K₂FeO₄ (potassium ferrate(VI)) (space group Pnma) was studied in r2SCAN+U, where its C11 equals 61.3 GPa, its C12 equals 23.2 GPa, its C13 equals 21.1 GPa, its C22 equals 49.0 GPa, its C23 equals 17.1 GPa and its C33 equals 53.1 GPa.
Within r2SCAN meta-GGA, Rh₂Ga₉ (space group P2₁/c) is found to have a C46 of -3.0 GPa.
AuGaCr₄S₈ (space group F-43m) was studied in r2SCAN meta-GGA, where its C11 equals 141 GPa, its C12 equals 73.4 GPa and its C44 equals 44.9 GPa.
Ni₃Au₂Sn₂ (space group R-3m) was studied in r2SCAN meta-GGA, where its C11 equals 214 GPa, its C12 equals 145 GPa, its C13 equals 93.5 GPa, its C33 equals 203 GPa, its C44 equals 28.2 GPa and its C14 equals -2.4 GPa.
ordered BaMg₀.₅Zn₁.₅ (space group Cmcm) was studied in r2SCAN meta-GGA, where its C44 equals 10.6 GPa, its C55 equals 15.1 GPa and its C66 equals 11.5 GPa.
Within r2SCAN meta-GGA, Yb (ytterbium) (space group Im-3m) is found to have a C11 of 32.1 GPa, a C12 of 16.6 GPa and a C44 of 27.5 GPa.
Within r2SCAN meta-GGA, Fe₅CoAl₆ (space group P2/m) is found to have a C44 of 129 GPa, a C55 of 49.1 GPa, a C66 of 134 GPa, a C15 of -31.2 GPa, a C25 of -2.8 GPa and a C35 of -21.8 GPa.
Within r2SCAN meta-GGA, Ni5Zn (space group Cmmm) is found to have a C11 of 267 GPa, a C12 of 164 GPa, a C13 of 164 GPa, a C22 of 259 GPa, a C23 of 166 GPa and a C33 of 266 GPa.
TiPd₄Zn₂Sn (space group P4/mmm) was studied in r2SCAN meta-GGA, where its C11 equals 226 GPa, its C12 equals 91.5 GPa, its C13 equals 152 GPa, its C33 equals 153 GPa, its C44 equals 70.8 GPa and its C66 equals 12.3 GPa.
Bi₂CoSnO₆ (space group P2₁/c) was studied in r2SCAN+U, where its C46 equals 1.6 GPa.
Within r2SCAN+rVV10, SnBSe₃ (space group P1) is found to have a C24 of 4.2 GPa, a C25 of 2.0 GPa, a C26 of -9.7 GPa, a C34 of -7.9 GPa, a C35 of -2.6 GPa and a C36 of 0.6 GPa.
ordered Cd₀.₅Zn₀.₅Se (space group Cm) was studied in r2SCAN+rVV10, where its C11 equals 98.9 GPa, its C12 equals 36.6 GPa, its C13 equals 45.8 GPa, its C22 equals 91.9 GPa, its C23 equals 48.8 GPa and its C33 equals 90.0 GPa.
InSn₂Bi (space group P4/mmm) was studied in r2SCAN+rVV10, where its C11 equals 53.3 GPa, its C12 equals 50.3 GPa, its C13 equals 49.3 GPa, its C33 equals 58.3 GPa, its C44 equals 14.5 GPa and its C66 equals 11.0 GPa.
KNaCuP₂O₇ (space group P2₁/c) was studied in r2SCAN meta-GGA, where its C11 equals 148 GPa, its C12 equals 30.3 GPa, its C13 equals 34.7 GPa, its C22 equals 49.4 GPa, its C23 equals 21.3 GPa and its C33 equals 62.2 GPa.
Fe₃Al₄ (space group C2/m) was studied in r2SCAN meta-GGA, where its C46 equals -3.2 GPa.
Within r2SCAN+rVV10, Co₂PdTe₆ (space group P-31m) is found to have a C11 of 126 GPa, a C12 of 62.2 GPa, a C13 of 35.3 GPa, a C33 of 58.1 GPa, a C44 of 21.6 GPa and a C15 of 10.8 GPa.
Within r2SCAN meta-GGA, CrVO4-type thallium(III) phosphate is found to have a C44 of 30.1 GPa, a C55 of 47.8 GPa and a C66 of 29.9 GPa.
Within r2SCAN meta-GGA, monoclinic Co₄Al₁₃ (space group C2/m) is found to have a C46 of -4.9 GPa.
Within r2SCAN meta-GGA, Ca₂Pd₃Ga₂ (space group C2/m) is found to have a C11 of 102 GPa, a C12 of 57.2 GPa, a C13 of 33.2 GPa, a C22 of 98.3 GPa, a C23 of 67.6 GPa and a C33 of 143 GPa.
WPd₅Cu₄ (space group P4/mmm) was studied in r2SCAN meta-GGA, where its C11 equals 283 GPa, its C12 equals 127 GPa, its C13 equals 173 GPa, its C33 equals 204 GPa, its C44 equals 114 GPa and its C66 equals 64.4 GPa.
Within r2SCAN meta-GGA, Bi2(SeO3)3 (space group P21/c) is found to have a C11 of 101 GPa, a C12 of 12.0 GPa, a C13 of 9.2 GPa, a C22 of 47.5 GPa, a C23 of 14.5 GPa and a C33 of 52.6 GPa.
Within r2SCAN meta-GGA, Zr₅Zn₄Si₄ (space group I4/m) is found to have a C11 of 209 GPa, a C12 of 103 GPa, a C13 of 79.0 GPa, a C33 of 214 GPa, a C44 of 89.4 GPa and a C66 of 79.3 GPa.
Y₇Ni₅In₆Ge₃ (space group P-6) was studied in r2SCAN meta-GGA, where its C11 equals 149 GPa, its C12 equals 52.5 GPa, its C13 equals 67.9 GPa, its C33 equals 119 GPa and its C44 equals 62.5 GPa.
Ag₃PTe₄ (space group Pmn2₁) was studied in r2SCAN+rVV10, where its C44 equals 12.2 GPa, its C55 equals 9.6 GPa and its C66 equals 11.2 GPa.